DFT results

## triclinic ordered Si<sub>1.75</sub>Ge<sub>1.25</sub>P<sub>4</sub> [P1]
rev-vdW-DF2 results
remark: doubtful: it includes the strain energy of another functional's geometry
ΔH<sub>mix</sub> relative to Si<sub>3</sub>P<sub>4</sub> (P31c) and Ge<sub>3</sub>P<sub>4</sub> (P31c): 2.828 meV per atom

## trigonal Ti<sub>5</sub>HfN<sub>6</sub> [P-3m1]
vdW-DF3-opt1 results
average volume per atom: 9.7 Å³ per atom

## orthorhombic Ge<sub>3</sub>C [Imm2]
DFT (r2SCAN) results
average volume per atom: 17.2 Å³ per atom

## monoclinic ordered Sn<sub>0.5</sub>Ge<sub>2.5</sub>N<sub>4</sub> [Pm]
DFT (PBEsol) results
average volume per atom: 13.0 Å³ per atom

## orthorhombic ordered KLi<sub>2</sub>As<sub>0.5</sub>Sb<sub>0.5</sub> [Pmm2]
DFT (PBEsol) results
unit-cell edge length a: 4.584 Å
unit-cell edge length b: 6.787 Å
unit-cell parameter c: 6.395 Å
mass density: 2.526 g/cc
mean nearest-neighbour distance: 2.801 Å

## RuRh2Zn [Cmmm]
DFT (PBEsol) results
ΔH<sub>f</sub>: -0.04 eV/atom

## Pb2SnS2Te [P-3m1], at 4 GPa
CAM-B3LYP results
calculated bandgap: 2.48 eV

## monoclinic HfTa<sub>2</sub>Pt<sub>2</sub>S<sub>10</sub> [C2/m], -0.75% biaxial strain in the (100) plane
r2SCAN+D3(BJ) results
remark: without LO-TO splitting
highest optical phonon frequency at Γ: 379 cm-1

## trigonal MgPb<sub>3</sub>Sn<sub>2</sub>Se<sub>6</sub> [P3m1]
DFT (PBEsol) results
remark: without LO-TO splitting
highest optical phonon frequency at Γ: 229 cm-1

## monoclinic Ag<sub>2</sub>HgGeSSe<sub>3</sub> [Cm], +1% biaxial strain in the (001) plane
DFT (PBEsol) results
average volume per atom: 25.0 Å³ per atom

## cubic Co<sub>2</sub>ZnSn [Fm-3m], +1.6% biaxial strain in the (110) plane
DFT (r2SCAN) results
mean density of states in a window of roughly ±0.2 eV centred on E<sub>F</sub>: 0.536 states/eV per atom
Fermi-surface average of v<sub>F</sub>: 5.436 10⁵ m/s
spin polarization near the Fermi level: -8.70 %
maximum local spin moment: 0.784 Bohr magnetons
E<sub>strain</sub>: 5.974 meV per atom
mean biaxial stress (tension positive): 4.234 GPa

## monoclinic CuAlSTe [Cc]
DFT (PBEsol) results
remark: without LO-TO splitting
highest optical phonon frequency at Γ: 411 cm-1